Simulation summary

Crystal & Space group & System & Theory & Surface energy [J/m²] \\
\hline
B2 Co1 Ta2 & P4/mbm, No. 127 & (211) surface & r2SCAN meta-GGA & 3.28 \\